AgSi₂As₃ (Cc) | PBEsol | mean atomic volume: 22 Å³/atom
Al₂BiBO₆ (C2) | PBEsol | electron band mass: 0.84 m_0